Simulation summary

Calculations on a lanthanum–tantalum defect pair (La_Hf–Ta_Hf) in monoclinic HfO₂ with DFT-HSE06 (remark: the host may rearrange around La_Hf–Ta_Hf(+2); the host may rearrange around La_Hf(+1)) yield a pairing energy (La_Hf• + Ta_Hf• → (La_Hf–Ta_Hf)••, isolated defects minus complex) of 0.07 eV.